Calculated properties

compound  symmetry  theory  formation energy from the elements [eV/atom]
V$_{3}$Mo$_{3}$Fe  P2$_{1}$/m, monoclinic  r²SCAN  0.0